First-principles data

Zr2NbSe6 (C2/m) / HSE06+D3(BJ) (remark: doubtful: it includes the strain energy of another functional's geometry) / energy of formation -1.3 eV per atom
GaAl$_{3}$Y$_{4}$O$_{12}$ (P-1, triclinic) / SCAN (remark: doubtful: it includes the strain energy of another functional's geometry) / energy of mixing from YGaO3 and YAlO3 in the Pnma structure 5.294 meV/atom
FeCo3Ga4 (P4/mmm), Si substituting for Ga (next to 4 Co and 4 Fe), 1 in 16 / PET-OMat-S (machine-learned potential) / substitution energy -0.7 eV
FeGe$_{2}$ (I4/mcm, tetragonal), Zn dopant on a Ge site, sublattice concentration 1/16 / DFT (LDA) / density of states within about 0.4 eV of the Fermi level 0.572 states/eV per atom / spin polarisation near the Fermi level -27.26 % / net spin moment of the cell 9.162 μB / largest spin moment on one atom 1.250 μB
Sn$_{3}$Zn$_{4}$SiP$_{8}$ (C2, monoclinic) / DFT (r2SCAN) / mean electron mass 0.37 electron masses
AlIn$_{4}$P$_{4}$Sb (Cm, monoclinic), neutral missing In atom (site 1 of 4), 30-atom simulation cell, with respect to the elemental phases / SCAN+rVV10 (remark: doubtful: it includes the strain energy of another functional's geometry) / defect formation energy 4.2 eV
CuMgCa(100) slab (Pbcm, orthorhombic), 5.7 Å thick / DFT (r2SCAN) / calculated band gap 0.0 eV
Al$_{2}$CoMn$_{2}$B$_{2}$ (Cmmm, orthorhombic) / HSE12s (remark: doubtful: the run may have ended in a false, metastable or unconverged electronic or spin state) / density of states within about 0.2 eV of the Fermi level 0.242 states/eV per atom / spin polarisation near the Fermi level -40.90 % / largest spin moment on one atom 1.378 μB